Calculated properties

Task: estimate the r2SCAN shifted to the HSE06 gap result for LiTl4F5 in I4/m.
Answer: no(589 nm) 2.14 and refractive index at 589 nm for light polarized along c 2.19

Task: estimate the r2SCAN+rVV10 shifted to the HSE06 gap result for C12H32Cl2CuN4O8 in P-1.
Answer: refractive index at 589 nm in a direction 8° from the a axis 1.57, 589 nm refractive index along an indicatrix axis inclined at 34° to b 1.59 and principal refractive index at 589 nm (axis nearly normal to the ab plane) 1.63

Task: estimate the r2SCAN shifted to the HSE06 gap + spin-orbit coupling result for TlAgPb2Cl6 in R3, #146.
Answer: no(589 nm) 2.18 and refractive index at 589 nm for light polarized along c 2.12

Task: estimate the r2SCAN shifted to the HSE06 gap result for OsPS in P2_1/c, #14.
Answer: refractive index at 589 nm in a direction 7° from the a axis 4.11, principal refractive index at 589 nm (axis nearly normal to the ab plane) 4.53 and b-axis refractive index at 589 nm 5.06

Q: What does r2SCAN+rVV10 shifted to the HSE06 gap give for CsRb2Au3Sb2 in R-3m, #166?
A: The no(589 nm) is 3.92 and the refractive index at 589 nm for light polarized along c is 3.93.

Q: What does r2SCAN+U+rVV10 shifted to the HSE06 gap give for PbMn3Br8 in R-3m, #166?
A: The no(589 nm) is 2.11 and the refractive index at 589 nm for light polarized along c is 2.02.

Q: What does r2SCAN+rVV10 shifted to the HSE06 gap give for C20H20CuN10O8 in P-1, #2?
A: The 589 nm refractive index along an indicatrix axis inclined at 30° to b is 1.50, the n (λ = 589 nm, E at 40° to c) is 1.82 and the refractive index at 589 nm in a direction 25° from the a axis is 1.91.

Task: estimate the r2SCAN shifted to the HSE06 gap result for Na3Tb2DyS6 in C2/m.
Answer: refractive index at 589 nm normal to the ab plane 2.23, na(589 nm) 2.37 and b-axis refractive index at 589 nm 2.37

Q: What does r2SCAN shifted to the HSE06 gap give for Pa2O4Se in R-3m, #166?
A: The no(589 nm) is 3.60 and the refractive index at 589 nm for light polarized along c is 3.76.

Task: estimate the r2SCAN shifted to the HSE06 gap result for Ca2SmTaO6 in Pc, #7.
Answer: n (λ = 589 nm, E at 17° to c) 1.97, b-axis refractive index at 589 nm 2.01 and refractive index at 589 nm in a direction 17° from the a axis 2.02

Task: estimate the r2SCAN shifted to the HSE06 gap + spin-orbit coupling result for K3Y2BiS6 in C2/m, #12.
Answer: refractive index at 589 nm normal to the ab plane 2.36, b-axis refractive index at 589 nm 2.58 and na(589 nm) 2.58

Task: estimate the r2SCAN shifted to the HSE06 gap result for RbAg5S3 in P-62c.
Answer: no(589 nm) 2.89 and refractive index at 589 nm for light polarized along c 2.92

Task: estimate the r2SCAN+U shifted to the HSE06 gap result for RbCoCr2O8 in P-1, #2.
Answer: n (λ = 589 nm, E at 34° to c) 2.22, refractive index at 589 nm in a direction 8° from the a axis 2.28 and 589 nm refractive index along an indicatrix axis inclined at 34° to b 2.33

Task: estimate the r2SCAN shifted to the HSE06 gap result for BaGa2SiS6 in P1, #1.
Answer: refractive index at 589 nm in a direction 22° from the a axis 2.34, n (λ = 589 nm, E at 43° to c) 2.35 and 589 nm refractive index along an indicatrix axis inclined at 48° to b 2.39

Q: What does r2SCAN shifted to the HSE06 gap give for Cs2Pb3F8 in C2/m?
A: The refractive index at 589 nm nearly parallel to a* is 1.60, the n (λ = 589 nm, E at 6° to c) is 1.63 and the b-axis refractive index at 589 nm is 1.63.

Q: What does r2SCAN+rVV10 shifted to the HSE06 gap give for Ca2BiF in P2_1/c, #14?
A: The b-axis refractive index at 589 nm is 3.53, the refractive index at 589 nm in a direction 9° from the a axis is 3.46 and the principal refractive index at 589 nm (axis nearly normal to the ab plane) is 3.89.

Task: estimate the r2SCAN shifted to the HSE06 gap + spin-orbit coupling result for KBiGeS4 in P2_1/c, #14.
Answer: principal refractive index at 589 nm (axis nearly normal to the ab plane) 2.74, b-axis refractive index at 589 nm 2.97 and refractive index at 589 nm in a direction 8° from the a axis 3.01

Task: estimate the r2SCAN shifted to the HSE06 gap result for RbIrTeO6 in P312, #149.
Answer: no(589 nm) 1.51 and refractive index at 589 nm for light polarized along c 1.99

Task: estimate the r2SCAN shifted to the HSE06 gap result for PON in P1, #1.
Answer: refractive index at 589 nm in a direction 39° from the a axis 1.71, 589 nm refractive index along an indicatrix axis inclined at 39° to b 1.74 and n (λ = 589 nm, E at 9° to c) 1.81

Q: What does r2SCAN shifted to the HSE06 gap + spin-orbit coupling give for YbBr2 in Pbca, #61?
A: The na(589 nm) is 2.01, the b-axis refractive index at 589 nm is 2.02 and the refractive index at 589 nm for light polarized along c is 2.03.

Task: estimate the r2SCAN shifted to the HSE06 gap result for SrCaB5O9Cl·H2O in P1, #1.
Answer: 589 nm refractive index along an indicatrix axis inclined at 36° to b 1.64, n (λ = 589 nm, E at 40° to c) 1.65 and refractive index at 589 nm in a direction 22° from the a axis 1.68

Task: estimate the r2SCAN shifted to the HSE06 gap result for Na2CdPdF6 in P2_1/c, #14.
Answer: refractive index at 589 nm in a direction 50° from the a axis 1.49, b-axis refractive index at 589 nm 1.56 and n (λ = 589 nm, E at 24° to c) 1.58

Q: What does r2SCAN+rVV10 shifted to the HSE06 gap give for PbSe2 in Pnnm, #58?
A: The na(589 nm) is 3.76, the b-axis refractive index at 589 nm is 2.06 and the refractive index at 589 nm for light polarized along c is 3.30.

Task: estimate the r2SCAN+rVV10 shifted to the HSE06 gap result for K4Ac3PuS8 in R-3m, #166.
Answer: no(589 nm) 2.10 and refractive index at 589 nm for light polarized along c 1.98